Computed values

At the r2SCAN level, fcc Cu Σ9 (114)[1-10] symmetrical tilt grain boundary with Ni impurity (substituting for Cu 3.2 Å from the boundary plane, one solute atom per 1.08 nm²) (remark: this method missed its lab check) shows an E_seg vs. substitutional solute in bulk Cu (E_seg < 0: segregation favored) of 0.01 eV.